Calculated properties

Task: estimate the PBEsol result for CdZn2S2Se in Imm2 (remark: doubtful).
Answer: ε(0) 10.0

Task: estimate the HSE06 result for HfCoP in P-6m2.
Answer: density of states within about 0.2 eV of the Fermi energy 0.359 states/eV per atom, mean Fermi speed 5.554 10⁵ m/s, G_VRH 90.89 GPa, VRH Young's modulus 237.8 GPa, c11 366.0 GPa and c12 205.1 GPa

Q: What does HSE06 give for Mg4ZnO5 in I4/m?
A: The calculated minimum direct band gap is 5.729 eV.

Q: What does MACE-MPA-0 (machine-learned potential) give for CuGaCl4 in I-4 (remark: doubtful: it relaxed to a cell whose proportions differ from the given one's by over 8%)?
A: The c44 is 6.15 GPa, the isotropic Poisson ratio (VRH) is 0.219, the polycrystalline longitudinal sound velocity is 2.237 km/s, the aggregate shear-wave velocity VS is 1.341 km/s and the ΘD (elastic) is 143.4 K.